Computed values

optB88-vdW//r²SCAN+rVV10 run on clean Cu(111), reaction [C7H7N]H* + Ru(EtCp)2 → [C7H7N]Ru(EtCp)* + EtCpH (Ru(EtCp)2 = bis(ethylcyclopentadienyl)ruthenium) at a full inhibitor layer of p-toluidine (bound by toluidine → C7H8N* + ½ H2; 4.0 per nm²), less one molecule per cell,, 1.48 nm² cell (remark: not checked against measurements; a lower path may exist; a spectator ligand has slipped on or left its metal) finished: energy of the transition state with respect to the separated reactants = 1.34 eV, activation barrier from the adsorbed state = 2.36 eV
r²SCAN+rVV10 run on clean TiN(100) surface, reaction [C5H7O2]* + TiCl4 → Cl* + [C5H7O2]TiCl3* at a full inhibitor layer of acetylacetone (enol) (bound by Hacac → C5H7O2* + ½ H2; 3.4 per nm²), less one molecule per cell,, 1.78 nm² cell (remark: not checked against measurements; from a constrained structure, not a true saddle; the top may be a constrained point on the way into the layer) finished: energy of the transition state with respect to the separated reactants = -0.52 eV
HSE06-D3(BJ)//r²SCAN+rVV10 run on OH-terminated amorphous HfO2 (6.7 OH nm⁻²), reaction O-H* + HfCpCl3 → O-Hf(C5H5)Cl2* + HCl (HfCpCl3 = trichloro(cyclopentadienyl)hafnium) at a full inhibitor layer of aniline (bound by aniline + OH* → C6H6N* + H2O; 4.2 per nm²), 1.19 nm² cell (remark: not checked against measurements; a higher saddle may lie on the way; from a constrained structure, not a true saddle; one patch of a glass that a learned potential made; the products lie above the transition state) finished: energy of the transition state with respect to the separated reactants = 1.90 eV, shift of the transition-state energy by the inhibitor, inhibited less uninhibited surface, each at its best site = 3.31 eV
ωB97M-V//r²SCAN+rVV10 run on methyl-functionalized amorphous SiO2 (model of SiOCH) with 2.8 Si-CH3/nm² and 1.4 OH/nm², reaction O-H* + Al(iBu)3 → O-Al(iBu)2* + isobutane (Al(iBu)3 = triisobutylaluminium) at a full inhibitor layer of (dimethylamino)trimethylsilane (bound by SiMe3(NMe2) + H* → SiC3H9* + C2H7N; 0.7 per nm²), 1.45 nm² cell (remark: not checked against measurements; one patch of a glass that a learned potential made; the slab may have a lower form) finished: energy of the transition state with respect to the separated reactants = 0.62 eV, activation barrier from the adsorbed state = 1.59 eV, shift of the transition-state energy by the inhibitor, inhibited less uninhibited surface, each at its best site = 1.56 eV, ΔE_rxn (separated reactants → adsorbed products) = -1.88 eV, overall energy change of reaction from isolated reactants to isolated products = -1.49 eV